Simulation summary

anti-bixbyite Be3P2
functional: r²SCAN
mean atomic volume: 13 Å^3/atom

CuHgO2 (P41212)
functional: r²SCAN+U
largest site-resolved magnetic moment: 0.62 Bohr magnetons
saturation magnetization: 0.00 T
energy gain of the FM state over the most stable alternative spin configuration: -114 meV per magnetic atom

CrTh2N3 (Immm, no. 71)
functional: PBEsol+DMFT at 600 K
percentage of magnetic-ion-derived states at the poorer edge of the DMFT gap E_g, reported as 0 if E_g is zero or set by a wide band: 0.00 %

Nb3Mn3AlSi2 (P-62m, no. 189)
functional: r²SCAN
remark: the magnetic order is undecided
magnetic moment: 1.0 μB/atom

Sc4MoN4 (P4mm, no. 99)
functional: r²SCAN
formation energy from the elements: -1.9 eV/atom

Ba2CuTaTe5 (P1, no. 1)
functional: r²SCAN
formation energy from the elements: -1.0 eV/atom

Y2FeS5 (Pnnm, no. 58)
functional: r²SCAN+rVV10
magnetic moment: 0.0 μB/atom

BaSbSe2S (P2_1/c, no. 14)
functional: vdW-DF-cx
formation energy from the elements: -1.1 eV/atom